First-principles data

Formula & Theory & Remark & Calculated optical gap E_opt from Tauc extrapolation [eV] & Refractive index n at λ = 633 nm \\
\hline
a-Al₂₁.₄Si₁₂.₄Y₃.₈O₆₂.₅ & r²SCAN with HSE06's shift & a learned potential made the glass & 6.118 & 1.641 \\
amorphous Hf53La47 oxide & r²SCAN with HSE06's shift & a learned potential made the glass & 5.413 & 2.049 \\